baddeleyite-type HfO₂, complex of a Nb atom occupying a Hf lattice site and a vacancy on the O sublattice, charge -3, spin 1, on the O site with 3 Hf at a mean 2.08 Å, about C1 symmetry, nucleus: O with 2 Hf at 1.99 to 2.06 Å and 1 Nb at 2.10 Å, 2.1 Å from the atom with the most spin
functional: r2SCAN on HSE06 geometries
remark: the ground state is unsure; in a test radical the isotropic part was over 25% off the all-electron value
a_iso(¹⁷O): -0.94 MHz
A_dip(¹⁷O) (A∥ = A_iso + 2A_dip): 1.35 MHz

monoclinic O₂Zr, complex of a F atom occupying an O lattice site and an Y atom occupying a Zr lattice site, charge +1, spin 1/2, on the O site with 3 Zr at a mean 2.09 Å, about C1 symmetry, nucleus: O with 2 Zr at 2.16 to 2.18 Å and 1 Y at 2.40 Å, with the most spin
functional: HSE06
a_iso(¹⁷O): -43.9 MHz
A_dip(¹⁷O) (A∥ = A_iso + 2A_dip): -119 MHz
e²qQ/h for ¹⁷O: -14.5 MHz
quadrupole asymmetry parameter: 0.25
Voronoi spin population of the atom: 0.808 electrons
PAW-sphere s spin population of the atom: 0.011 electrons

corundum (Al₂O₃), complex of a Cl atom occupying an O lattice site and a Ga atom occupying an Al lattice site, charge +2, spin 1/2, about C1 symmetry, nucleus: O with 4 Al at 1.90 to 2.10 Å, 2.34 Å from the atom with the most spin
functional: HSE06
a_iso(¹⁷O): -42.4 MHz
A_dip(¹⁷O) (A∥ = A_iso + 2A_dip): -53.4 MHz
e²qQ/h for ¹⁷O: -3.88 MHz
quadrupole asymmetry parameter: 0.39
Voronoi spin population of the atom: 0.317 electrons
PAW-sphere s spin population of the atom: 0.008 electrons

HfO₄Zr [Pc, monoclinic], complex of an Y atom occupying a Zr lattice site and an Y atom occupying a Zr lattice site, polar orthorhombic phase, Hf and Zr in alternate (001) planes, charge -1, spin 1/2, about C1 symmetry, nucleus: O with 2 Hf at 2.05 to 2.25 Å and 1 Zr at 2.18 Å, 2.38 Å from the atom with the most spin
functional: DD-PBE0 on HSE06 geometries
remark: this charge is never the stable one
a_iso(¹⁷O): -32.4 MHz
A_dip(¹⁷O) (A∥ = A_iso + 2A_dip): -40.1 MHz
e²qQ/h for ¹⁷O: -3.85 MHz
Voronoi spin population of the atom: 0.244 electrons